Compound	Symmetry	Method	Mean electron mass [m_e]
SrB2H6	R3m	r²SCAN+rVV10	1.80
CuV4O11	Cm	DFT-r2SCAN	7.70
Nd3CoGaS7	P63	DFT-r2SCAN	10.00
C17H13BrN4O2S	P-1	r²SCAN+rVV10	11.00